Simulation summary

According to r2SCAN, a neutral oxygen monovacancy (VO) in aluminate sodalite Al6Cd4O12S (cell size N_atoms = 46) has a largest atomic shift in the host crystal of 0.592 angstrom.
According to PBEsol+SOC, monoclinic VTeI (No. 11) has a maximum atom-resolved spin moment of 1.981 Bohr magnetons and a maximum on-site orbital magnetic moment (absolute value) of 0.009 Bohr magnetons.
According to PBEsol, orthorhombic In4AlGaP2Bi4 (No. 21) has a cell volume per atom of 31.4 Å3/atom.
According to HSE06, B2 ZnSc (No. 221) has a DOS near EF (about ±0.2 eV) of 0.581 states/eV per atom and a mean Fermi speed of 5.555 10⁵ m/s.
At the WC level, Ga substituting for Cd in Cs3CdBr5 (I4/mcm) (1 in 4) shows a total magnetic moment per cell of 1 Bohr magnetons and a maximum atom-resolved spin moment of 0.324 Bohr magnetons.
At the PBEsol level, SrFeN2 (P21/c) shows a cell volume per atom of 13.9 Å3/atom.
At the r2SCAN level, a neutral palladium monovacancy (VPd) (next to 3 In and 9 Pd) in rhombohedral InPd5 (No. 155) (cell size N_atoms = 24) shows an average outward relaxation of the first-neighbor shell around the defect of -0.035 angstrom and a largest atomic shift in the host crystal of 0.065 angstrom.
According to PBEsol, cubic MnNaKH6 (No. 216) has an arithmetic mean of the Voigt and Reuss shear moduli of 9.25 GPa, an E_VRH of 23.65 GPa, an ω_max(Γ) of the simulation cell of 1716 cm-1, a maximum atom-resolved spin moment of 3.039 Bohr magnetons, a ν_VRH of 0.279 and a speed of sound (longitudinal, polycrystalline) of 4.116 km s⁻¹.
According to rev-vdW-DF2, trigonal Al2HfSr3O9 (No. 164) has a DOS near EF (about ±0.4 eV) of 0.566 states/eV per atom.
According to PBEsol, rhombohedral CoB2SnO6 (No. 148) (remark: doubtful) has a calculated largest eigenvalue gap in the neighborhood of the Fermi level of 0.864 eV.
At the r2SCAN level, the (100) surface plane of tetragonal NiIr2O6 (No. 136) (slab thickness = 4.4 Å) shows a calculated energy gap of 0.00 eV.
At the HSEsol level, the (010) surface plane of orthorhombic Ag3Au2 (No. 43) (slab thickness = 10.5 Å) shows a calculated energy gap of 0.00 eV.